Relaxed structures from a DFT study of the reaction N-H* + BCl3 → N-BCl2* + HCl (first ligand exchange) on TiN(111), with a full layer of NH in the places of the next N

They can include metastable forms and reference structures, such as a clean host or a free molecule. Learned potentials proposed many of the starting structures, and made any amorphous part.

A slab (BCl3H12N48O12Ti48), relaxed in r2SCAN+rVV10 with the first 48 atoms held:
124
Lattice="10.3475 0 0 -5.1737 8.9612 0 0 0 25" pbc="T T F"
O 1.725 0 6
O 6.898 0 6
O -0.862 1.494 6
O 4.311 1.494 6
O 1.725 2.987 6
O 6.898 2.987 6
O -0.862 4.481 6
O 4.311 4.481 6
O -3.449 5.974 6
O 1.725 5.974 6
O -0.862 7.468 6
O 4.312 7.468 6
Ti 3.449 0 6.95
Ti 8.623 0 6.95
Ti 0.862 1.494 6.95
Ti 6.036 1.494 6.95
Ti -1.725 2.987 6.95
Ti 3.449 2.987 6.95
Ti 0.862 4.481 6.95
Ti 6.036 4.481 6.95
Ti -1.725 5.974 6.95
Ti 3.449 5.974 6.95
Ti -4.311 7.468 6.95
Ti 0.862 7.468 6.95
N 0 0 8.169
N 5.174 0 8.169
N 2.587 1.494 8.169
N 7.761 1.494 8.169
N 0 2.987 8.169
N 5.174 2.987 8.169
N -2.587 4.481 8.169
N 2.587 4.481 8.169
N 0 5.974 8.169
N 5.174 5.974 8.169
N -2.587 7.468 8.169
N 2.587 7.468 8.169
Ti 1.725 0 9.389
Ti 6.898 0 9.389
Ti -0.862 1.494 9.389
Ti 4.311 1.494 9.389
Ti 1.725 2.987 9.389
Ti 6.898 2.987 9.389
Ti -0.862 4.481 9.389
Ti 4.311 4.481 9.389
Ti -3.449 5.974 9.389
Ti 1.725 5.974 9.389
Ti -0.862 7.468 9.389
Ti 4.312 7.468 9.389
N 3.454 0.001 10.61
N 0.864 1.491 10.609
N 6.033 1.498 10.61
N 3.448 2.992 10.613
N 8.62 2.984 10.611
N 0.86 4.475 10.61
N 6.032 4.486 10.612
N -1.723 5.973 10.609
N 3.448 5.977 10.613
N -4.305 7.467 10.609
N 0.865 7.467 10.611
N 3.449 8.959 10.611
Ti 5.185 0.001 11.836
Ti 2.591 1.495 11.823
Ti 7.754 1.485 11.833
Ti -0.004 2.974 11.834
Ti 5.174 2.99 11.831
Ti 2.582 4.494 11.843
Ti 7.758 4.48 11.822
Ti 0.007 5.973 11.832
Ti 5.165 5.985 11.842
Ti -2.575 7.466 11.833
Ti 2.586 7.471 11.833
Ti 5.173 8.954 11.831
N 1.73 0 13.046
N 9.487 1.487 13.046
N 1.724 2.987 13.049
N 6.895 2.986 13.05
N -0.865 4.476 13.046
N -3.449 5.973 13.048
N -0.859 7.464 13.048
N 4.313 1.497 13.05
N 4.3 4.5 13.06
N 1.727 5.978 13.059
N 4.307 7.467 13.058
N 1.73 8.952 13.065
Ti 8.68 0.031 14.243
Ti 3.463 0.002 14.286
Ti 0.875 1.492 14.298
Ti 6.035 1.494 14.296
Ti 3.445 3 14.294
Ti 8.612 2.98 14.286
Ti 0.853 4.473 14.293
Ti 6.026 4.492 14.295
Ti -1.727 5.964 14.295
Ti 3.443 5.987 14.302
Ti 0.815 7.433 14.253
Ti -4.3 7.473 14.293
N 0.027 0.007 15.332
N 5.178 0.002 15.343
N 2.596 1.495 15.348
N 7.756 1.49 15.342
N -0.007 2.977 15.348
N 2.571 4.479 15.328
N 7.754 4.474 15.348
N -0.02 5.951 15.331
N 5.184 5.986 15.329
N -2.575 7.468 15.349
N 5.169 2.995 15.351
N 2.559 7.497 15.714
H 2.079 8.417 15.746
H 2.617 4.545 16.344
H 5.099 5.983 16.345
H 0.067 6.063 16.342
H 5.06 8.944 16.343
H 2.596 1.467 16.363
H 7.847 1.454 16.357
H -0.012 2.983 16.364
H 5.179 2.983 16.367
H 7.764 4.468 16.364
H -2.572 7.466 16.364
H -0.004 8.868 16.358
B 2.631 7.361 17.248
Cl 3.506 5.875 17.973
Cl 0.894 7.35 18.045
Cl 3.486 8.874 18.044

A slab (BCl3H12N48O12Ti48), relaxed in r2SCAN+rVV10 with the first 48 atoms held:
124
Lattice="10.3475 0 0 -5.1737 8.9612 0 0 0 25" pbc="T T F"
O 1.725 0 6
O 6.898 0 6
O -0.862 1.494 6
O 4.312 1.494 6
O 1.725 2.987 6
O 6.898 2.987 6
O -0.862 4.481 6
O 4.312 4.481 6
O -3.449 5.974 6
O 1.725 5.974 6
O -0.862 7.468 6
O 4.312 7.468 6
Ti 3.449 0 6.95
Ti 8.623 0 6.95
Ti 0.862 1.494 6.95
Ti 6.036 1.494 6.95
Ti -1.725 2.987 6.95
Ti 3.449 2.987 6.95
Ti 0.862 4.481 6.95
Ti 6.036 4.481 6.95
Ti -1.725 5.974 6.95
Ti 3.449 5.974 6.95
Ti -4.312 7.468 6.95
Ti 0.862 7.468 6.95
N 0 0 8.17
N 5.174 0 8.17
N 2.587 1.494 8.17
N 7.761 1.494 8.17
N 0 2.987 8.17
N 5.174 2.987 8.17
N -2.587 4.481 8.17
N 2.587 4.481 8.17
N 0 5.974 8.17
N 5.174 5.974 8.17
N -2.587 7.468 8.17
N 2.587 7.468 8.17
Ti 1.725 0 9.389
Ti 6.898 0 9.389
Ti -0.862 1.494 9.389
Ti 4.312 1.494 9.389
Ti 1.725 2.987 9.389
Ti 6.898 2.987 9.389
Ti -0.862 4.481 9.389
Ti 4.312 4.481 9.389
Ti -3.449 5.974 9.389
Ti 1.725 5.974 9.389
Ti -0.862 7.468 9.389
Ti 4.312 7.468 9.389
N 3.449 0.001 10.611
N 8.624 0 10.611
N 0.863 1.494 10.609
N 6.036 1.494 10.611
N -1.724 2.988 10.611
N 3.449 2.988 10.611
N 0.863 4.481 10.613
N 6.036 4.481 10.61
N -1.724 5.974 10.61
N 3.45 5.975 10.612
N -4.312 7.468 10.612
N 0.863 7.467 10.611
Ti 0.001 0.002 11.834
Ti 5.174 0.002 11.832
Ti 2.586 1.493 11.833
Ti 7.76 1.495 11.832
Ti 0 2.985 11.834
Ti 5.176 2.988 11.834
Ti -2.586 4.482 11.832
Ti 2.588 4.482 11.838
Ti -0.001 5.976 11.835
Ti 5.174 5.974 11.838
Ti -2.584 7.467 11.832
Ti 2.588 7.469 11.837
N 6.898 0.001 13.05
N 1.724 2.986 13.05
N 1.726 0 13.051
N -0.862 1.494 13.051
N 4.312 1.492 13.05
N 6.899 2.986 13.051
N -0.863 4.481 13.051
N 4.311 4.483 13.056
N -3.448 5.974 13.05
N 1.727 5.974 13.055
N -0.863 7.468 13.051
N 4.31 7.465 13.055
Ti 3.45 -0.001 14.286
Ti 8.628 0.004 14.281
Ti 0.867 1.499 14.287
Ti 6.039 1.488 14.286
Ti -1.724 2.988 14.285
Ti 3.453 2.987 14.28
Ti 0.86 4.484 14.282
Ti 6.035 4.477 14.282
Ti -1.73 5.974 14.287
Ti 3.45 5.976 14.312
Ti -4.311 7.473 14.28
Ti 0.86 7.465 14.28
N 0.002 0.003 15.352
N 2.589 1.496 15.357
N 7.762 1.492 15.358
N 0.002 2.989 15.357
N 5.176 2.985 15.352
N 2.586 4.478 15.356
N 7.758 4.481 15.358
N -0.003 5.974 15.352
N 5.178 5.975 15.356
N -2.589 7.467 15.358
N 2.586 7.472 15.356
N 0.002 8.959 15.358
H 0.004 0.002 16.365
H 2.593 1.495 16.372
H 7.764 1.489 16.373
H 0 2.992 16.372
H 5.172 2.98 16.366
H 2.546 4.408 16.366
H 7.755 4.474 16.372
H -0.002 5.975 16.366
H 5.257 5.975 16.367
H -2.589 7.47 16.373
H 2.544 7.542 16.366
H 0.002 8.954 16.373
Cl 4.366 4.516 18.673
Cl 1.684 5.903 18.681
B 3.425 5.983 18.664
Cl 4.226 7.532 18.672

A slab (BCl2H11N48O12Ti48), relaxed in r2SCAN+rVV10 with the first 48 atoms held:
122
Lattice="10.3475 0 0 -5.1737 8.9612 0 0 0 25" pbc="T T F"
O 1.725 0 6
O 6.898 0 6
O -0.862 1.494 6
O 4.311 1.494 6
O 1.725 2.987 6
O 6.898 2.987 6
O -0.862 4.481 6
O 4.311 4.481 6
O -3.449 5.974 6
O 1.725 5.974 6
O -0.862 7.468 6
O 4.312 7.468 6
Ti 3.449 0 6.95
Ti 8.623 0 6.95
Ti 0.862 1.494 6.95
Ti 6.036 1.494 6.95
Ti -1.725 2.987 6.95
Ti 3.449 2.987 6.95
Ti 0.862 4.481 6.95
Ti 6.036 4.481 6.95
Ti -1.725 5.974 6.95
Ti 3.449 5.974 6.95
Ti -4.311 7.468 6.95
Ti 0.862 7.468 6.95
N 0 0 8.169
N 5.174 0 8.169
N 2.587 1.494 8.169
N 7.761 1.494 8.169
N 0 2.987 8.169
N 5.174 2.987 8.169
N -2.587 4.481 8.169
N 2.587 4.481 8.169
N 0 5.974 8.169
N 5.174 5.974 8.169
N -2.587 7.468 8.169
N 2.587 7.468 8.169
Ti 1.725 0 9.389
Ti 6.898 0 9.389
Ti -0.862 1.494 9.389
Ti 4.311 1.494 9.389
Ti 1.725 2.987 9.389
Ti 6.898 2.987 9.389
Ti -0.862 4.481 9.389
Ti 4.311 4.481 9.389
Ti -3.449 5.974 9.389
Ti 1.725 5.974 9.389
Ti -0.862 7.468 9.389
Ti 4.312 7.468 9.389
N 3.452 0.001 10.61
N 0.861 1.492 10.61
N 6.035 1.497 10.611
N 3.449 2.99 10.611
N 8.622 2.985 10.611
N 0.862 4.478 10.611
N 6.035 4.482 10.61
N -1.722 5.974 10.609
N 3.448 5.976 10.611
N -4.31 7.468 10.61
N 0.865 7.468 10.612
N 3.448 8.96 10.612
Ti 5.179 0.002 11.835
Ti 2.588 1.495 11.826
Ti 7.759 1.487 11.839
Ti -0.001 2.984 11.835
Ti 5.173 2.993 11.834
Ti -2.587 4.481 11.826
Ti 2.585 4.488 11.839
Ti 0.005 5.973 11.835
Ti 5.17 5.977 11.833
Ti -2.582 7.468 11.827
Ti 2.589 7.468 11.839
Ti 5.169 8.959 11.834
N 1.726 0.001 13.044
N 4.312 1.495 13.048
N 1.725 2.988 13.05
N 6.899 2.986 13.049
N -0.862 4.479 13.049
N -3.448 5.973 13.044
N -0.861 7.468 13.047
N 9.481 1.486 13.056
N 4.307 4.488 13.056
N 1.728 5.978 13.059
N 4.306 7.468 13.057
N 1.729 8.957 13.059
Ti 3.452 0.001 14.285
Ti 8.633 0.011 14.296
Ti 0.863 1.495 14.285
Ti 6.035 1.493 14.288
Ti -1.725 2.988 14.285
Ti 3.448 2.988 14.285
Ti 0.863 4.483 14.29
Ti 6.037 4.481 14.286
Ti -1.721 5.973 14.284
Ti 3.46 5.966 14.293
Ti -4.308 7.468 14.271
Ti 0.853 7.469 14.27
N 0.013 0.006 15.335
N 5.165 0.008 15.334
N -0.008 5.967 15.335
N 5.187 5.968 15.335
N -2.585 7.468 15.347
N 2.586 1.494 15.35
N 7.759 1.497 15.36
N 0.001 2.987 15.352
N 5.174 2.988 15.352
N -2.587 4.481 15.35
N 2.586 4.478 15.36
N 2.573 7.468 15.492
H 0.016 6.022 16.348
H 5.179 6.018 16.349
H 0.017 8.916 16.347
H 5.181 8.917 16.349
H 2.587 1.484 16.365
H 7.755 1.509 16.375
H 0.001 2.986 16.366
H 5.175 2.986 16.366
H -2.587 4.492 16.365
H 2.586 4.467 16.375
H -2.598 7.467 16.362
B 2.599 7.469 16.866
Cl 4.075 7.465 17.932
Cl 1.148 7.476 17.967

A slab (BCl2H11N48O12Ti48), relaxed in r2SCAN+rVV10 with the first 48 atoms held:
122
Lattice="10.3475 0 0 -5.1737 8.9612 0 0 0 25" pbc="T T F"
O 1.725 0 6
O 6.898 0 6
O -0.862 1.494 6
O 4.312 1.494 6
O 1.725 2.987 6
O 6.898 2.987 6
O -0.862 4.481 6
O 4.312 4.481 6
O -3.449 5.974 6
O 1.725 5.974 6
O -0.862 7.468 6
O 4.312 7.468 6
Ti 3.449 0 6.95
Ti 8.623 0 6.95
Ti 0.862 1.494 6.95
Ti 6.036 1.494 6.95
Ti -1.725 2.987 6.95
Ti 3.449 2.987 6.95
Ti 0.862 4.481 6.95
Ti 6.036 4.481 6.95
Ti -1.725 5.974 6.95
Ti 3.449 5.974 6.95
Ti -4.312 7.468 6.95
Ti 0.862 7.468 6.95
N 0 0 8.17
N 5.174 0 8.17
N 2.587 1.494 8.17
N 7.761 1.494 8.17
N 0 2.987 8.17
N 5.174 2.987 8.17
N -2.587 4.481 8.17
N 2.587 4.481 8.17
N 0 5.974 8.17
N 5.174 5.974 8.17
N -2.587 7.468 8.17
N 2.587 7.468 8.17
Ti 1.725 0 9.389
Ti 6.898 0 9.389
Ti -0.862 1.494 9.389
Ti 4.312 1.494 9.389
Ti 1.725 2.987 9.389
Ti 6.898 2.987 9.389
Ti -0.862 4.481 9.389
Ti 4.312 4.481 9.389
Ti -3.449 5.974 9.389
Ti 1.725 5.974 9.389
Ti -0.862 7.468 9.389
Ti 4.312 7.468 9.389
N 3.451 0 10.611
N 0.86 1.492 10.611
N 6.035 1.495 10.611
N 3.448 2.989 10.609
N 8.622 2.986 10.611
N 0.861 4.479 10.612
N 6.036 4.484 10.609
N -1.721 5.975 10.612
N 3.449 5.977 10.613
N -4.308 7.468 10.611
N 0.865 7.467 10.611
N 3.449 8.96 10.611
Ti 2.586 1.494 11.826
Ti 7.761 1.489 11.834
Ti -0.003 2.984 11.835
Ti 5.173 2.993 11.827
Ti -2.587 4.482 11.826
Ti 2.584 4.484 11.836
Ti 0.008 5.977 11.84
Ti 5.174 5.979 11.835
Ti -2.582 7.469 11.834
Ti 2.586 7.471 11.839
Ti 0.005 8.959 11.834
Ti 5.17 8.956 11.838
N 1.724 0 13.05
N 4.31 1.494 13.043
N 1.723 2.987 13.049
N 6.899 2.988 13.044
N -0.862 4.481 13.049
N 4.311 4.482 13.048
N -3.448 5.975 13.05
N 9.481 1.486 13.056
N 1.727 5.979 13.059
N -0.853 7.468 13.056
N 4.306 7.469 13.059
N 1.727 8.957 13.058
Ti 8.627 0.016 14.294
Ti 0.865 1.494 14.285
Ti 6.035 1.495 14.271
Ti -1.724 2.989 14.285
Ti 3.448 2.989 14.285
Ti 0.865 4.482 14.29
Ti 6.035 4.484 14.286
Ti -1.724 5.974 14.285
Ti 3.455 5.967 14.271
Ti -4.312 7.468 14.289
Ti 0.85 7.472 14.294
Ti -1.724 8.96 14.286
N 5.162 0.008 15.335
N 7.76 1.509 15.335
N 5.174 2.987 15.348
N 2.585 4.47 15.334
N 5.185 5.971 15.335
N 0.003 0.001 15.36
N 2.588 1.493 15.35
N -0.001 2.988 15.351
N -2.587 4.48 15.351
N -0.001 5.971 15.36
N -2.586 7.468 15.352
N 2.594 7.457 15.492
H 5.208 0.027 16.349
H 7.722 1.476 16.349
H 2.619 4.516 16.347
H 5.128 5.966 16.348
H 0.015 0.005 16.375
H 2.597 1.499 16.365
H -0.003 2.988 16.366
H 5.182 2.975 16.363
H 7.753 4.475 16.365
H -0.013 5.963 16.375
H -2.585 7.469 16.367
B 2.581 7.482 16.866
Cl 1.841 8.761 17.93
Cl 3.305 6.227 17.969

A slab (BCl2H11N48O12Ti48), relaxed in r2SCAN+rVV10 with the first 48 atoms held:
122
Lattice="10.3475 0 0 -5.1737 8.9612 0 0 0 25" pbc="T T F"
O 1.725 0 6
O 6.898 0 6
O -0.862 1.494 6
O 4.311 1.494 6
O 1.725 2.987 6
O 6.898 2.987 6
O -0.862 4.481 6
O 4.311 4.481 6
O -3.449 5.974 6
O 1.725 5.974 6
O -0.862 7.468 6
O 4.312 7.468 6
Ti 3.449 0 6.95
Ti 8.623 0 6.95
Ti 0.862 1.494 6.95
Ti 6.036 1.494 6.95
Ti -1.725 2.987 6.95
Ti 3.449 2.987 6.95
Ti 0.862 4.481 6.95
Ti 6.036 4.481 6.95
Ti -1.725 5.974 6.95
Ti 3.449 5.974 6.95
Ti -4.311 7.468 6.95
Ti 0.862 7.468 6.95
N 0 0 8.169
N 5.174 0 8.169
N 2.587 1.494 8.169
N 7.761 1.494 8.169
N 0 2.987 8.169
N 5.174 2.987 8.169
N -2.587 4.481 8.169
N 2.587 4.481 8.169
N 0 5.974 8.169
N 5.174 5.974 8.169
N -2.587 7.468 8.169
N 2.587 7.468 8.169
Ti 1.725 0 9.389
Ti 6.898 0 9.389
Ti -0.862 1.494 9.389
Ti 4.311 1.494 9.389
Ti 1.725 2.987 9.389
Ti 6.898 2.987 9.389
Ti -0.862 4.481 9.389
Ti 4.311 4.481 9.389
Ti -3.449 5.974 9.389
Ti 1.725 5.974 9.389
Ti -0.862 7.468 9.389
Ti 4.312 7.468 9.389
N 3.451 0 10.61
N 0.86 1.492 10.611
N 6.035 1.495 10.61
N 3.448 2.988 10.609
N 8.622 2.986 10.611
N 0.861 4.479 10.612
N 6.035 4.483 10.608
N -1.721 5.975 10.611
N 3.448 5.977 10.612
N -4.309 7.468 10.61
N 0.865 7.467 10.611
N 3.449 8.959 10.611
Ti 2.587 1.494 11.826
Ti 7.761 1.489 11.833
Ti -0.003 2.983 11.835
Ti 5.172 2.993 11.826
Ti -2.587 4.482 11.825
Ti 2.583 4.484 11.835
Ti 0.008 5.976 11.839
Ti 5.174 5.979 11.835
Ti -2.583 7.469 11.834
Ti 2.586 7.471 11.839
Ti 0.005 8.959 11.833
Ti 5.17 8.955 11.838
N 1.724 0 13.049
N 4.31 1.494 13.043
N 1.723 2.986 13.049
N 6.899 2.988 13.043
N -0.862 4.481 13.048
N 4.311 4.482 13.048
N -3.448 5.975 13.049
N 9.481 1.486 13.055
N 1.726 5.979 13.059
N -0.854 7.468 13.055
N 4.306 7.468 13.059
N 1.727 8.957 13.057
Ti 8.627 0.016 14.294
Ti 0.864 1.494 14.285
Ti 6.035 1.495 14.271
Ti -1.724 2.989 14.284
Ti 3.448 2.989 14.285
Ti 0.865 4.482 14.289
Ti 6.035 4.484 14.285
Ti -1.725 5.974 14.284
Ti 3.455 5.967 14.271
Ti 0.85 7.471 14.294
Ti 6.035 7.468 14.289
Ti -1.725 8.96 14.285
N 5.162 0.008 15.335
N 7.76 1.509 15.334
N 5.173 2.987 15.348
N 2.585 4.47 15.334
N 5.185 5.971 15.335
N 0.003 0.001 15.359
N 2.587 1.493 15.35
N -0.001 2.988 15.351
N -2.587 4.48 15.35
N -0.002 5.972 15.359
N -2.586 7.468 15.352
N 2.594 7.457 15.491
H 5.207 0.026 16.348
H 7.722 1.477 16.348
H 2.618 4.516 16.347
H 5.128 5.965 16.348
H 0.015 0.006 16.375
H 2.596 1.497 16.365
H -0.003 2.989 16.366
H 5.182 2.974 16.363
H 7.752 4.474 16.365
H -0.014 5.962 16.375
H -2.585 7.468 16.367
B 2.58 7.481 16.865
Cl 1.842 8.762 17.928
Cl 3.303 6.226 17.968
